First-principles data

formula; symmetry; case; method; remark; result
AgIn2; Fm-3m; -; AM05; without LO-TO splitting; highest zone-center phonon frequency 138 cm⁻¹
Ca2SbTaO6; I4/m; -; LDA; -; volume 13.2 Å³ per atom
Y2ScInN4; P2/m; -; PBEsol; -; volume 13.1 Å³ per atom
ordered In0.25Al0.75Sb; Amm2, orthorhombic; +2% uniaxial strain along [001], other dimensions held; PBE; -; mean electron effective mass 0.04 electron masses
BiSbTe3; Pmc2_1, orthorhombic; -0.8% biaxial strain in the (001) plane; PBE+D3(BJ); -; computed smallest direct gap 0.363 eV
PtNiCu2; C2/m, monoclinic; at 1.5 GPa; PBE; -; lowest optical phonon at the zone centre (negative if imaginary) 107.8 cm⁻¹
ordered Ge0.875Si0.125; P3m1, trigonal; -0.75% uniaxial strain along [11-20]; PET-OMAD-S (machine-learned potential); -; lowest optical phonon at the zone centre (negative if imaginary) 49.51 cm⁻¹
V2Se2O11; C2/c; -; r2SCAN; -; largest spin moment on one atom 0.000 μB